{"formula": "reaction ZrCl* + H* → Zr* + HCl* on Al-terminated D023-ZrAl3(110)", "xc": "RPBE//rev-vdW-DF2", "remark": "a lower minimum lies just before the saddle; no saddle was found on the path; the top lies below the separated reactants or products", "ΔE_max of the proposed path vs. separately adsorbed reactants [eV]": 2.51}